Calculated properties

When an intermediate of the gas-phase ligand exchange MoCl4 + Al(CH3)3 → Mo(CH3)Cl3 + Al(CH3)2Cl (triplet, with both the old and the new bonds) is calculated with ωB97X-V, the Mo-Al distance (additional bond between the two reactants) is 2.68 Å, the Mo-Al Mayer bond order (additional bond between the two reactants) is 0.21, the Mo-C distance (additional bond between the two reactants) is 2.60 Å, the Mo-C Mayer bond order (additional bond between the two reactants) is 0.36, the total Hirshfeld charge on the first reactant's atoms is -0.15 e and the net spin population on the first reactant's atoms is 1.93. When a gas-phase ligand-exchange intermediate (reactants MoOF4 + AlH(CH3)2, products MoH(O)F3 + Al(CH3)2F) (S = 0, new bonds formed and old bonds not yet broken) is calculated with ωB97X-V, the Mo-Al distance (additional bond between the two reactants) is 3.08 Å, the Mo-Al Mayer bond order (additional bond between the two reactants) is 0.13 and the total Hirshfeld charge on the first reactant's atoms is -0.10 e.